| Crystal | Case | Functional | Remark | Quadrupole coupling C_Q of ⁷¹Ga [MHz] |
|---|---|---|---|---|
| a-InGaZnO4 | Ga atom (bonded to 4 O; to 5 O without the defect; 3.92 Å from the defect) at interstitial H (charge +1; as a hydroxyl; nearest metals Zn at 2.2 Å, Zn at 2.4 Å, In at 2.5 Å, Ga at 2.7 Å and Ga at 2.8 Å) | LAK on r²SCAN geometries | such values missed their lab check; a learned potential made the glass; the sign means little, as η is near 1 | -11.1 |
| amorphous oxide with a metal composition of In:Ga:Zn = 1:3:6 | Ga atom (bonded to 4 O at 1.81 to 1.92 Å) (the lower in coupling of 2 such), quenched sample no. 4, free of defects | HSE06 on r²SCAN geometries | such values missed their lab check; a learned potential made the glass; the sign means little, as η is near 1 | -24.8 |
| a-Ga2O3 | Ga atom (bonded to 5 O; 3.50 Å from the defect) at an O vacancy holding two H (charge +2; as one H on metal and a hydroxyl; the missing O was bonded to 3 Ga; nearest metals Ga at 1.8 Å, Ga at 1.9 Å, Ga at 2.2 Å, Ga at 2.8 Å and Ga at 2.9 Å) | LAK on r²SCAN geometries | such values missed their lab check; a learned potential made the glass | 16.5 |
| amorphous oxide with a metal composition of In:Ga:Zn = 2:1:1 | Ga atom (bonded to 5 O; 3.91 Å from the defect) at an O vacancy holding one H (charge +1; as H on metal; the missing O was bonded to 4 In; nearest metals In at 2.0 Å, In at 2.3 Å, In at 2.5 Å, In at 2.7 Å and In at 3.6 Å) | HSE06 on r²SCAN geometries | such values missed their lab check; a learned potential made the glass | 10.1 |